Calculated properties

Task: estimate the r2SCAN result for Au substituting for Zn in ZnGaAlS4 (space group I-4) (1 in 5).
Answer: cell spin magnetic moment 1 μ_B and maximum local spin moment 0.272 μ_B

Task: estimate the r2SCAN+rVV10 result for gold substituting for zinc (Au_Zn) in Hg2MgS4Zn (space group R3m) (1 in 4) (remark: doubtful: the moment doesn't fit the electron count, so bands are partly filled on this k-mesh).
Answer: cell spin magnetic moment 0.556 μ_B and maximum local spin moment 0.146 μ_B

Q: What does WC give for silicon substituting for arsenic (Si_As) in AsCa2K2P (space group P4mm) (1 in 4)?
A: The cell spin magnetic moment is 1 μ_B and the maximum local spin moment is 0.596 μ_B.

Q: What does SCAN+rVV10 give for iron substituting for silicon (Fe_Si) in alpha-cristobalite O2Si (space group P41212) (12.5% Fe)?
A: The cell spin magnetic moment is 4 μ_B and the maximum local spin moment is 3.218 μ_B.

Task: estimate the PBEsol result for gold substituting for zinc (Au_Zn) in O4WZn (space group P2/c) (1 in 4) (remark: doubtful).
Answer: cell spin magnetic moment 0.168 μ_B and maximum local spin moment 0.074 μ_B

Q: What does TM give for platinum substituting for copper (Pt_Cu) in orthorhombic CuGeO3 (1 in 6) (remark: not the ground state)?
A: The cell spin magnetic moment is 5 μ_B and the maximum local spin moment is 0.674 μ_B.

Q: What does vdW-DF-cx give for gold substituting for aluminum (Au_Al) in chalcopyrite AlCuS2 (1 in 8) (remark: doubtful)?
A: The cell spin magnetic moment is 0.001 μ_B.

Task: estimate the HSE06 result for manganese substituting for vanadium (Mn_V) in spinel FeO4V2 (1 in 8).
Answer: cell spin magnetic moment 2 μ_B

Task: estimate the HISS result for S substituting for P (9-fold site) in CrNiP (space group P-62m) (1 in 9).
Answer: cell spin magnetic moment 28.07 μ_B and maximum local spin moment 3.516 μ_B

Task: estimate the optB86b-vdW result for bismuth substituting for titanium (Bi_Ti) in O6Se2Ti (space group R3) (1 in 4) (remark: doubtful).
Answer: cell spin magnetic moment 0.411 μ_B and maximum local spin moment 0.051 μ_B

Q: What does LDA give for lithium substituting for zinc (Li_Zn) (site 2 of 2) in MgO3Zn2 (space group P21/m) (1 in 8) (remark: doubtful: the moment doesn't fit the electron count, so bands are partly filled on this k-mesh)?
A: The cell spin magnetic moment is 0.607 μ_B and the maximum local spin moment is 0.070 μ_B.

Task: estimate the r2SCAN+D3(BJ) result for hafnium substituting for yttrium (Hf_Y) in CsTe3YZn (space group Cmcm) (1 in 6).
Answer: cell spin magnetic moment 1 μ_B and maximum local spin moment 0.504 μ_B